Computed values

| crystal | system | method | remark | projectile force F_proj [eV/Å] | distance r from the incident particle to the nearest F atom [angstrom] | projectile depth below the topmost host atom (negative if above) [angstrom] | projectile kinetic energy Ek [eV] |
|---|---|---|---|---|---|---|---|
| clean Si(100)-p(2×2) asymmetric-dimer surface after addition of 8.5 F/nm² | one impact of a neutral 25 eV Ar atom, incident along the surface normal, aim point 0.1 Å from the topmost Si, trajectory 0.78 Å from F (1.4 Å above the top) and 0.10 Å from a top Si, T = 0 K, at peak force on the projectile | r2SCAN molecular dynamics | one trajectory, not a mean | 24.3 | 1.63 | -2.48 | 13.63 |